First-principles data

crystal & space group & case & theory & result \\
\hline
monoclinic HfTi5N5 & C2/m, #12 & - & DFT-r2SCAN & lattice constant a 9.593 Å; lattice constant b 4.311 Å; lattice constant c 6.045 Å \\
trigonal Mg2ZrPt3 & P-3m1, #164 & - & DFT-r2SCAN & lattice constant a 4.573 Å; lattice constant c 11.14 Å \\
Ta4C2SbAs & P-6m2 & - & DFT-r2SCAN & lattice constant a 3.348 Å; lattice constant c 12.34 Å; density 13.09 g/cm³; mean distance to the nearest neighbour 2.356 Å; shortest distance between two atoms 2.205 Å \\
Pd3Pb2Se2 & R-3m & Ge substituting for Pb (6-fold site), 1 in 8 & DFT-r2SCAN & lattice constant a 6.011 Å; lattice constant c 14.43 Å; mean distance from the doped site to its 6 nearest neighbours 2.704 Å; change in volume per atom -1.261 % \\
rhombohedral Sb4SSeTe4 & R3m, #160 & oxygen at the sulfur position (OS), 1-in-4 replacement & r2SCAN+D3(BJ) & lattice constant a 4.207 Å; lattice constant c 59.39 Å; mean distance from the doped site to its 6 nearest neighbours 2.747 Å; change in volume per atom 0.739 % \\
Ga2SiTe & I-42d & - & DFT-r2SCAN & lattice constant a 5.908 Å; lattice constant c 11.83 Å \\
monoclinic BaAl4O7 & C2/c, #15 & - & DFT-r2SCAN & lattice constant a 13.20 Å; lattice constant b 9.246 Å; lattice constant c 5.614 Å; β of the conventional cell 104.5 ° \\
orthorhombic W2B3 & Imm2, #44 & - & DFT-r2SCAN & lattice constant a 3.035 Å; lattice constant b 3.082 Å; lattice constant c 10.37 Å; density 13.71 g/cm³; mean distance to the nearest neighbour 1.984 Å; shortest distance between two atoms 1.775 Å \\
monoclinic ordered WS0.75Se1.25 & Pm, #6 & tantalum at the tungsten position (TaW) (site 3 of 4), Ta doping level: 25% & r2SCAN+D3(BJ) & lattice constant a 5.703 Å; lattice constant b 3.289 Å; lattice constant c 12.71 Å; mean distance from the doped site to its 6 nearest neighbours 2.505 Å; change in volume per atom 1.604 % \\
tetragonal IrGa4Al & I4/mcm, #140 & - & DFT-r2SCAN & lattice constant a 6.436 Å; lattice constant c 9.610 Å \\
tetragonal Sr2CaLaIr & P4/mmm, #123 & gold at the iridium position (AuIr), 1-in-6 replacement & DFT-r2SCAN & lattice constant a 6.092 Å; lattice constant c 5.569 Å; mean distance from the doped site to its 6 nearest neighbours 3.081 Å; change in volume per atom 2.037 % \\
monoclinic HfTiSnS6 & Cm, #8 & - & r2SCAN+D3(BJ) & lattice constant a 13.20 Å; lattice constant b 3.568 Å; lattice constant c 8.631 Å; density 4.558 g/cm³; mean distance to the nearest neighbour 2.469 Å; β of the conventional cell 105.6 ° \\
monoclinic Pd3Cu2In & C2/m, #12 & - & DFT-r2SCAN & lattice constant a 4.158 Å; lattice constant b 12.47 Å; lattice constant c 6.735 Å \\
trigonal Mg6Rh2Pt & P-3m1, #164 & copper at the rhodium position (CuRh), 1-in-8 replacement & DFT-r2SCAN & lattice constant a 4.522 Å; lattice constant c 8.517 Å; mean distance from the doped site to its 14 nearest neighbours 2.984 Å; change in volume per atom 0.615 % \\
hexagonal YNbN2 & P63/mmc, #194 & vanadium at the niobium position, 1-in-8 replacement & DFT-r2SCAN & lattice constant a 3.179 Å; lattice constant c 11.02 Å; mean distance from the doped site to its 6 nearest neighbours 2.232 Å; change in volume per atom -0.893 % \\
tetragonal SrLaRu2Ge2 & P4mm, #99 & barium at the lanthanum position (BaLa), 1-in-4 replacement & DFT-r2SCAN & lattice constant a 4.368 Å; lattice constant c 7.310 Å; mean distance from the doped site to its 9 nearest neighbours 3.353 Å; change in volume per atom 2.282 % \\
monoclinic La2GeBr2 & C2/m, #12 & - & rev-vdW-DF2 & lattice constant a 7.600 Å; lattice constant b 4.397 Å; lattice constant c 10.24 Å; density 5.106 g/cm³; mean distance to the nearest neighbour 3.069 Å; mean distance from Ge to its 6 nearest neighbours 3.056 Å \\
tetragonal Na4OI2 & I4/mmm, #139 & tellurium at the iodine position (TeI), 1-in-10 replacement & DFT-r2SCAN & lattice constant a 4.654 Å; lattice constant c 15.85 Å; mean distance from the doped site to its 9 nearest neighbours 3.224 Å; change in volume per atom -0.034 % \\
orthorhombic Ta3B4 & Immm, #71 & strontium at the tantalum position (SrTa) (7-fold site), 1-in-15 replacement & DFT-r2SCAN & lattice constant a 3.141 Å; lattice constant b 3.328 Å; lattice constant c 14.19 Å; mean distance from the doped site to its 7 nearest neighbours 2.532 Å; change in volume per atom 2.801 % \\
tetragonal Au2In2SnSb & P-4m2, #115 & - & DFT-r2SCAN & lattice constant a 4.729 Å; lattice constant c 6.669 Å \\
SrAg2GaSn & Imm2 & - & DFT-r2SCAN & lattice constant a 4.412 Å; lattice constant b 4.587 Å; lattice constant c 11.62 Å; density 6.943 g/cm³; mean distance to the nearest neighbour 2.797 Å; shortest distance between two atoms 2.558 Å \\
hexagonal Ni35Si & P-6m2, #187 & - & DFT-PBEsol & lattice constant a 7.336 Å; lattice constant c 8.035 Å \\
monoclinic Tl4ZrTe4 & C2/m, #12 & - & DFT-HSE06 & lattice constant a 15.27 Å; lattice constant b 4.341 Å; lattice constant c 11.38 Å; density 7.366 g/cm³; mean distance to the nearest neighbour 3.032 Å; β of the conventional cell 121.9 ° \\
Mn5Si3-type Y5Si3 & - & iridium at the silicon position (IrSi), 1-in-12 replacement & DFT-r2SCAN & lattice constant a 8.434 Å; lattice constant c 6.396 Å; mean distance from the doped site to its 11 nearest neighbours 3.159 Å; change in volume per atom -0.274 % \\